Crystal, Symmetry, Method, Remark, Result
orthorhombic Sc2BiSbO8, "Cmmm, No. 65", DFT (r2SCAN), -, reciprocal of the direction-averaged inverse hole effective mass 1.713 mₑ; isotropic shear modulus μ (Hill approximation) 88.50 GPa; VRH Young's modulus 228.0 GPa; Poisson's ratio (Hill) 0.288; polycrystalline P-wave velocity 6.975 km/s; polycrystalline transverse sound velocity 3.806 km/s
tetragonal CdBeSe2, "I-42d, No. 122", AK13, -, reciprocal of the direction-averaged inverse hole effective mass 0.640 mₑ
TlTaF6, Fm-3m, DFT (LDA), -, reciprocal of the direction-averaged inverse hole effective mass 0.858 mₑ; isotropic shear modulus μ (Hill approximation) 5.22 GPa; VRH Young's modulus 14.46 GPa; C11 51.10 GPa; C12 5.70 GPa
monoclinic Cs2SrPb2Se4, "C2/m, No. 12", DFT-PBEsol, -, reciprocal of the direction-averaged inverse hole effective mass 0.952 mₑ; isotropic shear modulus μ (Hill approximation) 9.53 GPa; VRH Young's modulus 24.59 GPa; Poisson's ratio (Hill) 0.291; polycrystalline P-wave velocity 2.387 km/s
rhombohedral SrRuHgH6, "R3m, No. 160", DFT (r2SCAN), -, reciprocal of the direction-averaged inverse hole effective mass 3.695 mₑ
monoclinic Cs3Ag2AuCl6, "C2/m, No. 12", hybrid DFT (HSE06), doubtful, reciprocal of the direction-averaged inverse hole effective mass 3.643 mₑ
tetragonal Ag2AlBO4, "I-4, No. 82", hybrid DFT (HSE06), doubtful, reciprocal of the direction-averaged inverse hole effective mass 2.684 mₑ
HgHfO3, R-3c, mBEEF, -, reciprocal of the direction-averaged inverse hole effective mass 3.592 mₑ